Calculated properties

At the WC level, neutral Inᵢ in InGa₄AlSb₆ in P2 (24-atom cell) shows a calculated E_LUMO − E_HOMO of 0.000 eV.
At the DFT (PBEsol) level, As_Se in PbSe₂ in I4/mcm (1 in 16) shows a calculated E_LUMO − E_HOMO of 0.000 eV.
At the HSE06+D3(BJ) level, P_Se (6-fold site) in Bi₈Se₃ in C2/m (1 in 9) shows a calculated E_LUMO − E_HOMO of 0.000 eV.
At the GW (G0W0 from HSE06) level, O_F (next to 8 F, 1 La, 1 Na and 2 Sr) in NaSrLaF₆ in P3 (16.7% O) shows a calculated E_LUMO − E_HOMO of 5.888 eV.